Calculated properties

I4/m Ga2Te5(100) on P-3m1 Mg3Sb2(10-11) by r2SCAN+rVV10 => work of separation 0.36 J/m², shortest distance across 2.77 Å, interface dipole 1.64 eV
ZnSe0.8125Te0.1875/Si0.0625Ge0.9375 on GaAs(110) by HSE06+SOC (remark: this method failed a lab check: barrier for electrons) => electron barrier from the first layer into the second -0.167 eV